Calculations on a neutral Se vacancy in MgPb3S3Se (R3m) (32-atom cell, from the pure elements) with PBEsol yield a formation energy of 2.0 eV.

With r²SCAN, we obtain for tetragonal FeMnAl₂ (P4/mmm) a lattice constant a of 2.891 Å and a lattice constant c of 5.959 Å.

Calculations on the (0001) surface plane of trigonal EuCd₂Sb₂ (P3̄m1) (t_film = 7.4 Å) with PBEsol (remark: doubtful) yield a density of states within about 0.2 eV of the Fermi level of 0.406 states/eV per atom.

Calculations on the (110) surface plane of orthorhombic Ba₃Au (Cmcm) (t_film = 12.6 Å) with PBEsol yield a density of states within about 0.2 eV of the Fermi level of 1.292 states/eV per atom.